Calculated properties

At the PET-OMat-S (machine-learned potential) level, TiPtNi2 (space group P4/mmm) shows a shear modulus (VRH average) of 104.7 GPa, a VRH Young's modulus of 270.1 GPa, a stiffness matrix element C11 of 316.9 GPa, a stiffness matrix element C12 of 175.3 GPa, a stiffness matrix element C13 of 161.8 GPa and a stiffness matrix element C33 of 303.1 GPa.

According to LDA, RbK2InCl4 (space group P2/m) has a minimum optical phonon frequency ω_min at the Γ point (imaginary modes negative) of 40.26 cm⁻¹.

According to LDA, Sc2MnO (space group R3m) has a magnetic moment per atom of 0.69 μ_B/atom.

According to EV93, YSeF (space group C2/m) has an orientationally averaged electronic relative permittivity εr,∞ of 5.203 and a n_avg (long-wavelength limit, mean over directions) of 2.281.

According to PBEsol, IrKSe2 (space group R-3m) has a B0 of 62 GPa.

According to PBEsol, Sn6STe5 (space group C2/m) (in the Pb6STe5 lattice) has an average nearest-neighbour interatomic distance of 3.122 Å and a ⟨dNN⟩ (Sn site, 6-fold coordination) of 3.178 Å.

At the MACE-MPA-0 (machine-learned potential) level, SrBaB2Se5 (space group P1) shows a formation energy from the elements of -0.95 eV per atom.

According to LDA, PdCo4Sc5 (space group P4/mmm) has a DOS within ~0.2 eV of EF of 0.545 states/eV per atom.